compound & symmetry & case & method & remark & result & observed \\
\hline
As1 In4 P3 & Amm2, No. 38 & gap: HSE06, wavelength: 589, thickness: 500 & r2SCAN with independent particles and HSE06's gap, at long wavelengths & - & zero-frequency IPA refractive index n(0) 3.12; Δn(ω→0) in the IPA 0.005 & - \\
iron titanium trioxide & P-1, No. 2 & - & r2SCAN+U & - & formation energy per atom -2.59 eV/atom & FeTiO3 (ilmenite, R-3): formation enthalpy = -1231.9 kJ/mol (298 K, internally consistent dataset, optimised value) \\
LaSbS3 & P21/c & - & r2SCAN meta-GGA & - & ρ 4.35 g/cm3; decomposition energy (negative if stable) 28 meV per atom; cohesive energy 4.45 eV/atom & - \\
L12 triiron aluminide & - & (1 1 0) surface plane & r2SCAN meta-GGA & - & work function Φ 4.17 eV & - \\
Pt17MoO36 & P-3m1 & (10-11) surface & r2SCAN+rVV10 & may be polar & surface energy 1.52 J m⁻² & - \\
molybdenum silicide MoSi & P4/nmm, No. 129 & dilute Ag dopant & r2SCAN meta-GGA & - & ΔH_sol(Ag) 2.48 eV; ΔH_sol(Ag) at saturation 2.48 eV; change in crystal volume on incorporating a single silver impurity 3.1 Å3 & - \\
cerium platinum silicide CePtSi & I41md, No. 109 & - & r2SCAN meta-GGA & the magnetic order is undecided & net spin moment 0.00 μ_B/atom & - \\
intermetallic YPd3Al2 & P63/mmc, No. 194 & - & r2SCAN+rVV10 & - & γ (most stable face and termination) 1.40 J m⁻²; work function Φ for the most stable facet and termination 2.80 eV & - \\
Au1 Cu15 S8 Se16 Si8 & P1, No. 1 & - & r2SCANh & - & calculated energy gap including spin-orbit interaction 1.74 eV; ρ 5.08 g/cm3; decomposition energy (negative if stable) 42 meV per atom & - \\
Ag24 Au1 P7 Te32 & P1, No. 1 & - & r2SCAN+rVV10 & - & net spin moment 0.00 μ_B/atom & - \\
La12Y11AlO24(O2)12 & Cm & (100) surface & r2SCAN meta-GGA & - & surface energy 0.94 J m⁻² & - \\
potassium barium niobium sulfide KBaNbS4 & Pnma, No. 62 & - & HSE06 hybrid DFT & - & calculated E_g^dir 2.97 eV; calculated energy gap including spin-orbit interaction 2.97 eV & - \\
half-Heusler MgAuSn & - & (1 1 1) surface plane & r2SCAN+rVV10 & - & surface energy 1.02 J m⁻² & - \\
intermetallic BaRh2Bi2 & P21/m, No. 11 & - & r2SCAN+rVV10 & - & atomic volume 24.7 A^3/atom & - \\
intermetallic RhPd2 & P-3m1, No. 164 & - & DFT (PBEsol) & - & net spin moment 0.00 μ_B/atom & - \\
Ca2Fe2N3 & C2/m & (100) surface & r2SCAN meta-GGA & - & work function Φ 3.45 eV & - \\